Simulation summary

## HfO2 (Pca21), Zr on Hf's site next to interstitial O, charge +1, spin 1/2, about C1 symmetry, nucleus: O with 3 Hf at 2.12 to 2.21 Å and 1 Zr at 2.30 Å, 2.55 Å from the atom with the most spin
DD-PBE0 on HSE06 geometries results
remark: this charge is never the stable one; the electron may be partly the host's own
isotropic ¹⁷O hyperfine coupling a: -3.71 MHz
axial ¹⁷O hyperfine coupling b (A∥ = a + 2b): -2.92 MHz
quadrupole coupling eQVzz/h of ¹⁷O: -1.22 MHz
net spin on the atom (in its Voronoi cell): 0.015 electrons

## alpha-aluminum oxide (R-3c, No. 167), gallium incorporated on the aluminum sublattice next to lanthanum incorporated on the aluminum sublattice, charge +2, spin 1, about C1 symmetry, nucleus: O with 3 Al at 1.87 to 1.99 Å, with the most spin
DD-PBE0 on HSE06 geometries results
isotropic ¹⁷O hyperfine coupling a: -28.8 MHz
axial ¹⁷O hyperfine coupling b (A∥ = a + 2b): -53.1 MHz
quadrupole coupling eQVzz/h of ¹⁷O: -10.9 MHz
net spin on the atom (in its Voronoi cell): 0.654 electrons

## monoclinic ZrO2 (P21/c), Ga on Zr's site next to interstitial F, charge -1, spin 1/2, about C1 symmetry, nucleus: O with 1 O at 2.07 Å and 3 Zr at 2.22 to 2.27 Å, part of the defect and with the most spin
HSE06 results
remark: this charge is never the stable one
isotropic ¹⁷O hyperfine coupling a: -55.7 MHz
axial ¹⁷O hyperfine coupling b (A∥ = a + 2b): -100 MHz
quadrupole coupling eQVzz/h of ¹⁷O: -9.36 MHz
field-gradient asymmetry η: 0.15
net spin on the atom (in its Voronoi cell): 0.628 electrons
net s spin on the atom (in its PAW sphere): 0.011 electrons